Formula; Symmetry; Theory; E_f [eV/atom]
Sn₂MoO₆; P321, No. 150; r2SCAN+U; -1.91